According to r2SCAN+U, Mg4FeO5 in P-1 (remark: without LO-TO splitting) has a highest Γ-point phonon frequency of 597 1/cm.

According to r²SCAN, TiNiGe in Pnma has an average on-site force constant of Ti of 156 N/m, an average on-site force constant of Ni of 150 N/m and an average on-site force constant of Ge of 218 N/m.

At the HSE06+SOC level, positive charge carriers (holes) in Si(CN2)2 (silicon dicarbodiimide) in Pn-3m shows a (S²σ/τ)_max at T = 300 K of 42 ×10¹⁰ W/(m K² s), a (S²σ/τ)_max at T = 600 K of 70 ×10¹⁰ W/(m K² s) and a (S²σ/τ)_max at T = 900 K of 88 ×10¹⁰ W/(m K² s).

According to r²SCAN, Lu2TiO5 in Pnma (at 300 K) has a 50% thermal conductivity accumulation frequency at 100 nm grain size of 71 1/cm and a 90% thermal conductivity accumulation frequency at 100 nm grain size of 290 1/cm.

According to PBEsol+SOC, Ca2Ir2Cu in Immm has a plasma frequency along the a axis of 2.7 eV, a plasma frequency along the b axis of 6.3 eV and a ħω_p,c of 1.9 eV.

At the r2SCAN+rVV10 level, BiSiSe3 in R-3 (at 300 K) shows a lattice thermal conductivity (κl) along [100] of 3.5 W/mK, a lattice thermal conductivity along [010] of 3.5 W/mK and a κL along c of 0.93 W/mK.

At the r2SCAN+U level, CaV2O(PO4)2 in Pnma (at 600 K) shows a lattice thermal conductivity (κl) along [100] of 1.6 W/mK, a lattice thermal conductivity along [010] of 1.8 W/mK and a κL along c of 1.0 W/mK.

According to HSE06+SOC, n-type conduction in NbSiSb in P4/nmm has a Seebeck coefficient (1e+18 cm⁻³ doping, 900 K) of -13 μV/K, a Seebeck coefficient (1e+19 cm⁻³ doping, 900 K) of -13 μV/K, a Seebeck coefficient (1e+20 cm⁻³ doping, 900 K) of -13 μV/K and a Seebeck coefficient (1e+21 cm⁻³ doping, 900 K) of -14 μV/K.